Calculated properties

Q: What does HSE06 + SOC give for AlB2-type ZrB2 (P6/mmm)?
A: The Sa (undoped, 300 K) is -10 uV/K, the Sa (undoped, 600 K) is -20 uV/K, the Sa (undoped, 900 K) is -29 uV/K, the undoped thermopower at 300 K with ∇T along c is -10 uV/K, the undoped thermopower at 600 K with ∇T along c is -20 uV/K and the undoped thermopower at 900 K with ∇T along c is -30 uV/K.